First-principles data

DFT (PBE) run on rhombohedral C1 Ca2 Si3 (R32), -1.2% uniaxial strain along [1-100] finished: length of lattice vector a = 8.296 angstrom, c = 10.69 angstrom, crystal density = 2.735 g cm⁻³, average nearest-neighbor distance = 2.304 angstrom, distance from silicon to the closest atom in its first coordination shell = 1.963 angstrom, largest Si–ligand distance in the first coordination shell = 1.966 angstrom
DFT (LDA) run on orthorhombic La1 Na1 S6 Ti2 (Amm2) (remark: doubtful: it includes the strain energy of another functional's geometry) finished: E_f = -1.51 eV atom⁻¹
PBE+D3(BJ) run on LuTlPI (R3m), -3.6% biaxial strain in the (0001) plane, other dimensions held (remark: without LO-TO splitting) finished: highest phonon wavenumber at q = 0 (without LO–TO splitting) = 285 cm-1
DFT (LDA) run on monoclinic ordered Ge0.75Si0.25 (Cm) (remark: doubtful: it includes the strain energy of another functional's geometry) finished: E_f = 0.03 eV atom⁻¹
DFT (PBE) run on rhombohedral ordered ZnS0.5Se0.5 (R3m), +2.25% uniaxial strain along [1-100] finished: length of lattice vector a = 4.006 angstrom, c = 19.27 angstrom, crystal density = 4.566 g cm⁻³, average nearest-neighbor distance = 2.390 angstrom, distance from zinc to the closest atom in its first coordination shell = 2.355 angstrom, largest Zn–ligand distance in the first coordination shell = 2.480 angstrom
DFT (PBEsol) run on tetragonal strontium hafnate (SrHfO3) (P4/mbm), -4.5% biaxial strain in the (110) plane, other dimensions held (remark: doubtful) finished: elastic strain energy = 85.69 meV atom⁻¹
DFT (PBEsol) run on monoclinic ordered AgInSe0.5Te1.5 (C2), +2.4% biaxial strain in the (001) plane finished: length of lattice vector a = 14.30 angstrom, b = 6.492 angstrom, c = 6.136 angstrom, crystal density = 5.912 g cm⁻³, average nearest-neighbor distance = 2.686 angstrom, distance from tellurium to the closest atom in its first coordination shell = 2.751 angstrom
DFT (PBEsol) run on tetragonal Hf1 N3 Nb2 (I4/mmm), +2% uniaxial strain along [001] finished: mean atomic volume = 11.0 A^3/atom
r2SCAN+rVV10 run on monoclinic Cd3 Se2 Sn1 Te2 (Pm) finished: lowest optical-branch frequency at the BZ center (negative for an imaginary mode) = 16.50 cm-1
GW (G0W0 from PBE) run on trigonal Lu1 O3 Y1 (P3m1) (remark: doubtful) finished: calculated minimum vertical band gap = 4.466 eV
DFT (r2SCAN) run on CuAu-type In0.5Ga0.5As (remark: without LO-TO splitting) finished: highest phonon wavenumber at q = 0 (without LO–TO splitting) = 243 cm-1
DFT (r2SCAN) run on InAl5Sb6 (C222), +3.6% uniaxial strain along [100] finished: calculated minimum vertical band gap = 1.294 eV